First-principles data

[DFT (r2SCAN)] AlN (P63mc), ordered alloy with Cd on 1 of 8 Al sites, wurtzite structure, neutral Al7CdN8 cell of symmetry P3m1, in tension along [0001], other stresses relaxed: shortest Al–N bond length at peak stress among bonds present in the unstrained crystal = 1.87 Å, d_max(Al–N) at peak stress over pairs that are neighbors at zero strain = 2.49 Å, shortest Cd–N bond length at peak stress among bonds present in the unstrained crystal = 2.24 Å, d_max(Cd–N) at peak stress over pairs that are neighbors at zero strain = 2.26 Å